Within r²SCAN, Mg₂Si [Fm3̄m] ((001) in-plane biaxial strain of -2.25%) is found to have a ΔE vs. the undeformed cell of 10.07 meV atom⁻¹ and a half-trace of the in-plane stress tensor (compression negative) of -3.519 GPa.
BN [F4̄3m] ((001) in-plane biaxial strain of -1%) was studied in SevenNet-l3i5 (machine-learned potential), where its ΔE vs. the undeformed cell equals 2.699 meV atom⁻¹ and its half-trace of the in-plane stress tensor (compression negative) equals -7.382 GPa.
Within RPBE, layered LiCoO₂ [R3̄m] ((0001) in-plane biaxial strain of -1.5%) is found to have a ΔE vs. the undeformed cell of 4.509 meV atom⁻¹ and a half-trace of the in-plane stress tensor (compression negative) of -5.906 GPa.
Within r²SCAN, SrGaSnH [P3m1] (uniaxial [0001] strain of +3%) is found to have a ΔE vs. the undeformed cell of 3.072 meV atom⁻¹ and a tension-positive uniaxial stress of 1.549 GPa.